Formula, Case, Method, Remark, Electric quadrupole coupling constant C_Q of the O-17 nucleus [MHz], Quadrupolar asymmetry parameter ηQ
low-density amorphous InGaZnO4 (5.24 g/cm³), "O atom (bonded to 1 In and 3 Zn; 3.01 Å from the defect) at an O vacancy holding one H (charge -1; as H on metal; the missing O was bonded to 1 In, 1 Ga and 1 Zn; nearest metals Zn at 1.5 Å, Ga at 1.9 Å, In at 2.2 Å, Zn at 2.7 Å and In at 3.1 Å)", r²SCAN, "such values missed their lab check; a learned potential made the glass; metals trap two of the electrons, and in HSE06 such forms are almost never as stable as charge +1", 1.73, 0.29